| Formula | Theory | Remark | Segregation energy referenced to the solute's lowest-energy site in bulk W (negative values favor segregation) [eV] |
|---|---|---|---|
| Mo diffusion along the Σ9 (114)[1-10] symmetric tilt grain boundary in bcc W | DFT (PBEsol) | the same calculation in r2SCAN missed its lab check | -0.16 |